CaSrNBr (P-3m1, No. 164) by SG4 -> CBM effective mass 0.74 m0
ScTiCu4SiAl (P4/mmm, No. 123) by PBEsol+DMFT -> maximum PM-phase persistent d-shell moment 0.134 μB, highest instantaneous on-site magnetic moment of the d electrons 1.655 μB, mass enhancement factor 1.104